First-principles data

According to r²SCAN, B2O6RbSb (space group #31) (remark: signs depend on the cell's orientation) has a SHG coefficient d31 of 1.38 pm/V, a SHG coefficient d32 of 0.53 pm/V and a SHG coefficient d33 of -0.26 pm/V.